First-principles data

When Zn2SnO4 (P4122) with 6.25% of the Zn sites occupied by Sb (1.5×10²¹ cm⁻³) (neutral dopants periodically arranged on sites of symmetry 2 with 4-fold oxygen coordination, undoped lattice constants from r2SCAN, SOC omitted) is calculated with r2SCAN meta-GGA (remark: not checked against measurements; one dopant per cell can't show mixed charge states), the number of free electrons per dopant atom is 1.
We ran r²SCAN molecular dynamics on one impact of a neutral 50 eV Ar atom on clean MgO(100) surface (incidence angle 0°, b = 1.09 Å from the top O and b = 1.11 Å from the top Mg, T_slab = 0 K, depth below the uppermost host atom, negative above) (remark: one trajectory, not a mean) and found that its distance of the incident particle from the nearest target atom 0.8 fs into the simulation is 4.02 Å, its distance of the incident particle from the nearest target atom 5 fs into the simulation is 3.40 Å, its distance of the incident particle from the nearest target atom 9.2 fs into the simulation is 2.79 Å, its distance of the incident particle from the nearest target atom 13.4 fs into the simulation is 2.22 Å, its distance of the incident particle from the nearest target atom 17.8 fs into the simulation is 1.74 Å and its distance of the incident particle from the nearest target atom 21.9 fs into the simulation is 1.52 Å.
When the gas-phase dissociative electron attachment e⁻ + WCl5(NEt2) → WCl5 + NEt2⁻ is calculated with B2GP-PLYP-D3(BJ)//ωB97X-D3(BJ) (remark: not checked against measurements), the thermochemical threshold at 0 K is 1.91 eV.
When a Cl atom (bonded to Nb; Cl-Nb 2.27 Å) of intact adsorbed NbCl5 on OH- and H-passivated Si(100)-2×1 (one of each per dimer, OH lining one side of the row and H the other) (θ = 0.85 nm⁻²) is calculated with r²SCAN on r²SCAN+rVV10 geometries (remark: the surface is metastable, as it has a lower form), the ground-state QTAIM charge of Cl is -0.46 e.
We ran binary-encounter-Bethe (BEB) theory on G0W0 levels//ωB97X-D3(BJ) on gaseous TiI3 (name: titanium triiodide) (remark: not checked against measurements) and found that its peak total electron-impact ionisation cross-section is 20.0 Å² and its electron ionization (EI) cross-section peak energy is 56 eV.
We ran LC-ωPBE-D3(BJ)/SMD//B3LYP-D4 with no outer waters on the aqueous conversion of [Mn(C2H6O7P2)(H2O)4]⁺ (octahedral, quintet, ligand bound by 2 phosphoryl O, protonated at alcohol O and phosphoryl O ×2) to [Mn(C2H7O7P2)(OH)(H2O)3]⁺ (octahedral, quintet, ligand bound by 2 phosphoryl O, protonated at alcohol O and phosphoryl O ×3) (balanced by liquid water; ligand, in any protonation state: 1-hydroxyethane-1,1-diphosphonate) (remark: not checked against measurements) and found that its standard free energy change ΔG° at 25 °C is 5.4 kJ mol⁻¹.
When the reaction Al(CH3CH(CH2)CH3)2(acac)* → Al(CH3CH(CH2)CH3)(acac)* + CH3CH(CH2)CH3* on Al/Ru-terminated RuAl(110) (acac: acetylacetonate) is calculated with harmonic transition-state theory on optB88-vdW//rev-vdW-DF2 (remark: the same calculation in rev-vdW-DF2 missed its lab check on barriers), the log10 k_f(200 °C) in s⁻¹ is 4.8, the log10 k_f(300 °C) in s⁻¹ is 6.2, the log10 k_f(400 °C) in s⁻¹ is 7.2, the base-10 logarithm of the per-site reverse rate constant in s⁻¹ at 300 °C and unit coverages is 1.9 and the log₁₀ of the surface reaction probability per collision from the gas phase at 300 °C is 0.0.
We ran r²SCAN ΔSCF on r²SCAN+rVV10 geometries on a W atom (in CH3F4W; bonded to 4 F and C, and to O of the surface) of the adsorbed product of the step O-WF5* + AlMe3 → O-WMeF4* + AlMe2F (earlier: WF6 binds at O-H and loses F as HF) on α-cristobalite SiO2 (101) with silanol number α_OH = 4.9 nm⁻² (single silanols) (θ = 0.61 nm⁻²) (remark: not checked against measurements; the product may have lower forms; less sure, as electrons probably drifted into a level that the hole pulls down; less sure for a transition metal in a compound) and found that its E_B(W 4f7/2) − E_B(W 4f7/2 of W bonded to 6 F in gas-phase WF6) is -2.80 eV and its electronic relaxation part of the tungsten 4f7/2 XPS shift, referenced to W attached to 6 F in WF6 vapour is -1.39 eV.
We ran HSE06 on r²SCAN geometries on an O atom (bonded to 2 Ga and 1 Zn at 1.84 to 1.94 Å) in a-In–Ga–Zn–O with cation ratio In:Ga:Zn = 1:3:2 (pristine, quenched model 8) (remark: such values missed their lab check; a learned potential made the glass) and found that its NQCC C_Q for ¹⁷O is 6.19 MHz.
When the Be_Si-Cl_C complex in 4H-SiC in #186 (4H polytype, charge 0, spin 1/2, on the hexagonal site of C and the quasi-cubic site of Si, about C1 symmetry, nucleus: Si with 3 C at 1.83 Å, 1 Cl at 2.50 Å and 3 Si at 2.63 to 2.65 Å, with the most spin) is calculated with r²SCAN on HSE06 geometries (remark: the isotropic part lacks core polarization), the isotropic hyperfine interaction with the ²⁹Si nucleus is -124 MHz and the b(²⁹Si) (A∥ = a + 2b) is -44.7 MHz.
When substitutional Zr on an Al site near the amorphous ZrO2/amorphous Al2O3 interface (site in the amorphous Al2O3 film, 1.0 Å off interface 1, CN = 5 (O)) is calculated with r2SCAN meta-GGA (remark: one site in one model; shallow levels aren't counted), the thermodynamically stable charge state with E_F at the valence band maximum of amorphous ZrO2 is 1 e and the thermodynamically stable charge state for E_F at the a-ZrO2 CBM is -1 e.
We ran ωB97M-V/C-PCM//B3LYP-D4 on silicon–hydrogen bond cleavage by the NH2O⁻ ion in water for silicon modeled as a Si(SiH3)F2-H cluster (3 additional explicit water molecules, 1 M etchant, associative mechanism) (remark: this method missed its lab check; in ωB97M-V/SMD it lies below a neighboring minimum, so is no barrier from that side) and found that its Gibbs energy of activation for TS1 measured from the separated reactants (Si-O formation and H transfer, 25 °C) is 18.2 kJ mol⁻¹.
When He bound to the Si vacancy in VSi2 in #180 is calculated with r²SCAN+rVV10 on rescaled r²SCAN geometries (remark: not checked against measurements), the log₁₀ c_v for 50% He trapping at 100 °C (c_v in vacancies per host atom) is -44.5, the log₁₀ c_v for 50% He trapping at 400 °C (c_v in vacancies per host atom) is -24.7 and the log₁₀ c_v for 50% He trapping at 800 °C (c_v in vacancies per host atom) is -15.5.
When the gas-phase dissociation PtCl2(PMe3)⁺ → PtCl(PMe3) + Cl⁺ is calculated with ωB97M-V//ωB97X-D3(BJ) (remark: not checked against measurements; includes a large, rough spin-orbit shift), the dissociation energy at 0 K is 8.19 eV.
We ran r²SCAN with half a core hole on an O atom (neighbours Ga at 1.78 Å (which has 4 O), Ga at 1.87 Å (5 O), Ga at 2.09 Å (6 O)) in non-crystalline Ga-Zn oxide of metal composition Ga:Zn = 5:1 (defect-free, melt-quenched sample 7, broadened by 1 eV, energy scale aligned to the experimental peak of ZnO) (remark: not checked against measurements; a learned potential made the glass) and found that its oxygen K-edge photoabsorption cross section at peak 1 of 2 is 1.04 Mb and its peak absorption cross section at the oxygen K edge (2nd peak out of 2) is 1.01 Mb.
When V_N near the Si2N2O/Si(001) interface (site in the amorphous Si2N2O film, 1.4 Å off interface 1, CN = 3 (Si)) is calculated with TASK (remark: one site in one model; includes a wider rearrangement of the stack; the same calculation in HSE06 missed its lab check), the disproportionation energy U_eff for 2 D^q → D^(q+1) + D^(q−1), q = 0 is -0.84 eV.
We ran collision theory for hard spheres 5 Å across on the bimolecular gas-phase exchange InF3 + BCl3 → InClF2 + BCl2F (remark: not checked against measurements; no saddle was found, and the real rate may be far lower) and found that its log10 k_∞ at 100 °C (upper limit, k_∞ in cm³ molecule⁻¹ s⁻¹) is -9.6, its log10 k_∞ at 200 °C (upper limit, k_∞ in cm³ molecule⁻¹ s⁻¹) is -9.5, its log10 k_∞ at 300 °C (upper limit, k_∞ in cm³ molecule⁻¹ s⁻¹) is -9.5 and its log10 k_∞ at 400 °C (upper limit, k_∞ in cm³ molecule⁻¹ s⁻¹) is -9.4.
When TS1 (Al(OH)2(H2O)-AsH2 + HF, Al–As cleavage, AlAs cluster model, aq.) (3 further explicit waters, etchant at 1 mol/L, a path on which the metal first binds the new group; at this point: Al-F forms and 2 H transfers) is calculated with B3LYP-D4/C-PCM, the Al–As_LG distance (LG: leaving group) is 2.465 Å, the magnitude of the imaginary wavenumber is 121 cm⁻¹, the interatomic distance r(Al-F) for the developing bond is 2.373 Å and the angle between the incoming and leaving groups at the reaction center is 84 °.
When Mg on In's site next to Si on In's site in bixbyite In2O3 in Ia-3 (charge +1, spin 1/2, on the In site with 6 O at a mean 2.18 Å and the In site with 6 O at a mean 2.19 Å, about C1 symmetry, nucleus: In with 6 O at 2.13 to 2.34 Å, 2.13 Å from the atom with the most spin) is calculated with r²SCAN on HSE06 geometries (remark: a lower, rearranged state exists), the ¹¹⁵In nuclear quadrupole coupling constant is 77.6 MHz and the spin-up minus spin-down electron count in the atom's Voronoi cell is -0.009 electrons.
When the gas-phase ligand exchange Rh(hfac)(CO)2 + AlCl3 → RhCl(CO)2 + Al(hfac)Cl2 (hfac: hexafluoroacetylacetonate) is calculated with transition-state theory with Eckart tunneling on ωB97M-V//ωB97X-D3(BJ) (remark: not checked against measurements; in ωB97M-V at 300 °C it's limited by collisions, so only an upper bound; overstated, as the saddle lies below the reactants; the pair may be trapped as a complex), the log10 of the bimolecular rate constant in cm³/(molecule·s) at 100 °C (high-pressure limit) is -9.7, the log10 of the bimolecular rate constant in cm³/(molecule·s) at 200 °C (high-pressure limit) is -9.6, the log10 of the bimolecular rate constant in cm³/(molecule·s) at 300 °C (high-pressure limit) is -9.6 and the log10 of the bimolecular rate constant in cm³/(molecule·s) at 400 °C (high-pressure limit) is -10.0.
When the Hf_Zr-N_O complex in m-ZrO2 (charge +2, spin 1/2, on the O site with 3 Zr at a mean 2.09 Å, about C1 symmetry, nucleus: Zr with 7 O at 2.03 to 2.29 Å, 3.12 Å from the atom with the most spin) is calculated with r²SCAN on HSE06 geometries, the ⁹¹Zr nuclear quadrupole coupling constant (NQCC) is -34.3 MHz and the spin-up minus spin-down electron count in the atom's Voronoi cell is 0.012 electrons.
We ran HSE06 hybrid DFT on C on O's site next to F on O's site in alpha-Al2O3 in R-3c (charge +1, spin 1, about C1 symmetry, nucleus: Al with 5 O at 1.82 to 2.09 Å and 1 C at 2.10 Å, 2.1 Å from the atom with the most spin) (remark: the ground state is unsure; the isotropic part lacks core polarization) and found that its principal ²⁷Al hyperfine coupling of smallest magnitude is 24.8 MHz, its intermediate-magnitude principal value of the ²⁷Al hyperfine tensor is 25.0 MHz and its principal ²⁷Al hyperfine coupling of largest magnitude is 41.2 MHz.
When the entrance-channel complex of the protolysis GaF3(g) + HN(CH3)2(g) → Ga(N(CH3)2)F2(g) + HF(g) (S = 0) is calculated with r²SCAN-D4//ωB97X-D3(BJ) (remark: not checked against measurements), the 298 K enthalpy referenced to the isolated reactants is -184.1 kJ mol⁻¹.
We ran r²SCAN+rVV10 on Fe_4 on clean GaN(10-10) (lowest-energy 2D structure, lying flat) (remark: the flat form isn't level) and found that its shortest Fe-Fe bond length in the cluster is 2.32 Å, its shortest interatomic distance to N in the surface is 1.90 Å, its overall charge state of the cluster from Bader charge analysis is 1.49 e, its cluster net spin magnetic moment from Hirshfeld analysis is 6.7 μB and its E_adh (vs. isolated cluster at its as-adsorbed geometry, positive if bound) is 8.26 eV.
When the reactant complex of the gas-phase abstraction Mo(PhEt)2 + CH3 → Mo(cyclo[C(CH2CH2)CHCHCHCHCH])(PhEt) + CH4 (doublet; PhEt: ethylbenzene) is calculated with ωB97X-D3(BJ), the carbon–hydrogen distance for the bond that the reaction cleaves is 1.10 Å, the MBO of the C–H bond that breaks in the reaction is 0.97, the C-H internuclear distance for the bond formed in going from reactants to products is 8.10 Å and the Mayer bond order of the new C–H bond made by the reaction is 0.00.
We ran rev-vdW-DF2 on an ordered monolayer of the phosphonic acid C4H11O3P (R-PO(OH)2 → RPO3H* + ½ H2, R = butyl) on clean TiC(100) surface (Γ = 4.29 molecules nm⁻², 2/cell) (remark: not checked against measurements) and found that its ΔE_rxn per molecule (vs uncoated surface + gas, negative if favourable) is -2.03 eV, its reaction energy per unit area relative to the uncoated surface and gas-phase molecules (negative = favorable) is -8.7 eV/nm² and its substrate work function before coating is 4.69 eV.
When a surface O atom (bonded to 3 Hf, and to Ge of the adsorbate; 1.4 Å below the adsorbate-free surface's top heavy atom) beside reacted GeCl4 (split into Cl3Ge (on Hf and O) and Cl (on Hf)) on hydroxylated monoclinic HfO2(-111), with 2.3 terminal OH and 2.3 bridging OH per nm² (coverage 0.76 per nm²) is calculated with PBEsol ΔSCF on r²SCAN+rVV10 geometries (remark: its lab check passed, but had no case like this; other products may be lower), the BE(O 1s) relative to E_vac of the surface prior to adsorption (single-line experimental calibration) is 535.82 eV and the E_B(O 1s) − E_B(substrate O 1s) is 0.47 eV.
We ran r²SCAN+rVV10 with HSE06 band edges + a hydrogenic model with r²SCAN's band mass on a Li_i center in In3AlAs4 in #215 (alloy with an ordered atomic arrangement) (remark: a lower state may be missing; spin-orbit coupling matters here, and is left out) and found that its (1+/0) thermodynamic transition level above the valence band edge is 1.03 eV and its (1+/0) thermodynamic transition level below the conduction band edge is 0.00 eV.
We ran r²SCAN on r²SCAN+rVV10 geometries on an O atom (in ClMoO2; bonded to Mo) of reacted MoO2Cl2 (split into ClMoO2 (on Ga and O) and Cl (on Ga)) on bare β-Ga2O3 (010) surface (θ = 0.73 nm⁻²) (remark: the surface is metastable, as it has a lower form; other products may be lower) and found that its ground-state QTAIM charge of O is -0.75 e.
We ran r²SCAN+rVV10 on fluorinated anatase TiO2(101), with 5.2 terminal F and 5.2 bridging F per nm², after adsorbing 5.2 HF per nm² (1.16 nm² slab cell) (remark: a rebuilt layer, which a real surface needn't reach) and found that its ΔV_vac relative to the unmodified surface, referenced to the bulk-like potential in the slab interior is -0.43 eV.
When a Zn atom (bonded to 4 O; 2.51 Å from the defect) at two interstitial H from a split H2 (charge 0; as one H on metal and a hydroxyl; the metals nearest to either H are Zn at 1.8 Å, In at 2.0 Å, Zn at 2.5 Å, In at 2.6 Å and In at 2.6 Å) in non-crystalline In-Zn oxide of metal composition In:Zn = 2:1 is calculated with r2SCAN meta-GGA (remark: not checked against measurements; a learned potential made the glass; with the core hole its sign may differ), the Zn 1s binding energy shift without final-state effects, relative to the Zn average in the defect-free film is 0.74 eV and the defect-induced initial-state shift in the Zn 1s binding energy of the same atom is 0.43 eV.
When Si–O bond cleavage in SiF3-OSiH3 (a cluster model of SiO2) by HF2⁻ in aqueous solution (2 additional explicit water molecules, 1 M etchant, associative mechanism) is calculated with DLPNO-CCSD(T)/CBS//B3LYP-D4 plus ωB97M-V/SMD solvation (remark: this method missed its lab check; the change with temperature is unreliable; rough, as its top isn't a saddle), the base-10 logarithm of the per-bond Eyring rate in s⁻¹ at 80 °C and an etchant concentration of 1 mol L⁻¹ is 7.2.